DFT results

## GeSi3O8 (No. 5), Ga substitutional on Si (Ga_Si) (site 1 of 2), on 1 of 12 sublattice sites
optB88-vdW results
remark: doubtful: it includes the strain energy of another functional's geometry
substitutional energy: 5.35 eV